First-principles data

Crystal  Space group  Case  Method  Work function [eV]
LaAuGe  P63mc  (10-12) surface, ending in Au over Ge and 2 La  r2SCAN  3.33
Ni7Ge4  Imm2, orthorhombic  (1 4 1) surface plane, outermost layer NiGe2, subsurface 4 Ni  r2SCAN  4.77
Fe3Tb4B6  C2/m, monoclinic  (1 0 0) surface plane, outermost layer Tb, subsurface FeB2  r2SCAN  2.53
Zr5NiSb3  P63/mcm  (0001) surface, ending in Zr3Sb3 over Zr2Ni  r2SCAN  3.85